DFT results

amorphous Zr2Al2O7, reaction Zr-O + H2 → Zr-H + H-O of one molecule with one Zr-O bond, at one 2.17 Å bond picked as typical, with the attacked Zr bonded to 7 O, and the leaving O to 1 Al and 2 Zr at angles of 97° and 107° to the bond, with the molecule beside it, before it reacts by r²SCAN+rVV10 (remark: a learned potential made the glass) -> interatomic distance from the attacked Zr center to the leaving-group O 2.18 Å, internuclear distance r between the target zirconium and the molecule's hydrogen atom that attacks it 4.06 Å, internuclear distance r between the attacking and transferred H atoms of the molecule 0.75 Å, leaving O–transferred H separation 2.13 Å